Task: estimate the PBEsol result for Ti4Fe5Al (P4/mmm) (remark: without LO-TO splitting).
Answer: highest zone-center phonon frequency 406 cm-1

Task: estimate the MGGAC result for the (11-20) surface of SrPtAl2 (R-3m) (6.5 Å film) (remark: doubtful).
Answer: density of states within about 0.2 eV of the Fermi level 0.799 states/eV per atom

Q: What does r2SCAN give for Mg$_4$Hf$_4$SbAs$_3$ (Amm2, no. 38)?
A: The bulk modulus is 83 GPa.

Task: estimate the PBEsol result for the (010) face of Sc$_7$Co$_2$Se$_2$ (Imm2, no. 44) (film 13.8 angstroms in thickness).
Answer: calculated band gap 0.0 eV